DFT results

| Crystal | Case | Theory | Result |
|---|---|---|---|
| single silicon atom substituted into the ruthenium lattice 2.1 Å beneath the (0001) face | - | rev-vdW-DF2 | perpendicular height of silicon measured from the outermost atoms of the clean surface -2.07 angstrom; off-centre displacement of the silicon atom 0.02 angstrom; nearest-neighbor Si–Ru distance 2.55 angstrom; Si Bader charge 0.56 e; largest host-lattice atomic displacement u_max 0.05 angstrom |
| Si substituting for one Ir atom 4.6 Å beneath the stepped Ir(211) surface | - | rev-vdW-DF2 | perpendicular height of silicon measured from the outermost atoms of the clean surface -4.61 angstrom; off-centre displacement of the silicon atom 0.02 angstrom; nearest-neighbor Si–Ir distance 2.67 angstrom; Si Bader charge 0.91 e; largest host-lattice atomic displacement u_max 0.05 angstrom |
| Si in place of one Rh atom in the top plane of the stepped Rh(211) surface | - | rev-vdW-DF2 | perpendicular height of silicon measured from the outermost atoms of the clean surface -0.19 angstrom; off-centre displacement of the silicon atom 0.20 angstrom; nearest-neighbor Si–Rh distance 2.46 angstrom; Si Bader charge 0.54 e; largest host-lattice atomic displacement u_max 0.07 angstrom |
| Si in place of one Ti atom 4.6 Å below the Si/Ti-terminated C54-TiSi2(131) surface | a < b < c setting | rev-vdW-DF2 | perpendicular height of silicon measured from the outermost atoms of the clean surface -4.70 angstrom; off-centre displacement of the silicon atom 0.22 angstrom; Si-to-nearest-Si distance 2.44 angstrom; Si Bader charge -0.04 e; largest host-lattice atomic displacement u_max 0.22 angstrom |
| Si in place of one Mo atom 1.4 Å below the Mo(100) surface | - | rev-vdW-DF2 | perpendicular height of silicon measured from the outermost atoms of the clean surface -1.59 angstrom; off-centre displacement of the silicon atom 0.25 angstrom; nearest-neighbor Si–Mo distance 2.46 angstrom; Si Bader charge -0.29 e; largest host-lattice atomic displacement u_max 0.50 angstrom |